We ran HSE06 on Ag2MgF4 (space group I4/mmm) and found that its calculated energy gap is 3.42 eV.
We ran HSE06 on Ca2CrO4 (space group Pna21) and found that its calculated energy gap is 3.63 eV.